Simulation summary

HSE06 gives Ga$_{\mathrm{N}}$ in GaN (charge -1, spin 1/2, about Cs symmetry, nucleus: Ga with 4 N at 1.91 to 1.95 Å, 4.94 Å from the atom with the most spin, mean of 2 alike) (remark: the isotropic part lacks core polarization) an isotropic ⁶⁹Ga hyperfine coupling a of 32.6 MHz and an axial ⁶⁹Ga hyperfine coupling b (A∥ = a + 2b) of 2.59 MHz.